CaZrS3 (Pnma, No. 62), temperature: 600 K
functional: DFT-r2SCAN
phonon frequency at 50% of cumulative κ_lat (grain size 100 nm): 68 1/cm
phonon frequency at 90% of cumulative κ_lat (grain size 100 nm): 202 1/cm